| formula | space group | theory | remark | CBM effective mass [m_e] |
|---|---|---|---|---|
| MgZnSi2O6 | Cm | DFT-PBEsol | - | 0.38 |
| GeSb2STe3 | R3m | rev-vdW-DF2 | doubtful: the gap is so narrow that the bands may be inverted | 0.15 |